Computed values

## AgMnSnTe3 (space group P21/m)
r2SCAN+rVV10 results
⟨q_Bader⟩(Ag): 0.13 e
⟨q_Bader⟩(Mn): 0.94 e
⟨q_Bader⟩(Sn): 0.74 e
⟨q_Bader⟩(Te): -0.60 e

## AcGaIO₆ (space group P312)
DFT-HSE06 results
calculated direct gap E_g^dir: 3.30 eV

## Mn₄O₇F (space group P2₁)
r2SCAN+U results
magnetization M: 1.08 μB per atom

## MnFeAl (space group P4/nmm)
DFT-r2SCAN results
elastic stiffness C11: 158 GPa
elastic stiffness C12: 95.3 GPa
elastic stiffness C13: 92.0 GPa
elastic stiffness C33: 114 GPa
elastic stiffness C44: 102 GPa
elastic stiffness C66: 96.9 GPa